Compound & Space group & Case & Theory & Work function Φ [eV] \\
\hline
N1 Nb3 Si1 & Cmcm & (110) surface plane, 12.5 Å film & r²SCAN+rVV10+SOC & 3.86 \\
In1 La1 Zn2 & - & thin (001)-oriented layer, about 8 Å thick (on the ordered crystal's own axes), with Sn for the outermost In & vdW-DF2 & 3.28 \\
TaMoSe4 & - & Cl substituting for Se (next to 3 Ta) in a sheet, 1 in 24 & SG4 & 5.01 \\
Ir4 Mg1 Sc5 & P4/mmm & (110) surface plane, 8.9 Å film & LDA & 3.61 \\